Simulation summary

We ran PBEsol on LaPtGe2As (I4mm) and found that its lowest optical phonon at the zone centre (negative if imaginary) is 64.97 cm⁻¹.

We ran PET-OMat-S (machine-learned potential) on Ag2ZnPbS4 (I-4) (-0.5% (001) biaxial strain) and found that its lowest optical phonon at the zone centre (negative if imaginary) is 32.43 cm⁻¹.

We ran LDA on LaCu2Sn3 (P6/mmm) and found that its lowest optical phonon at the zone centre (negative if imaginary) is -35.32 cm⁻¹.

When delafossite CuInO2 is calculated with LDA+U, the lowest optical phonon at the zone centre (negative if imaginary) is 125.6 cm⁻¹.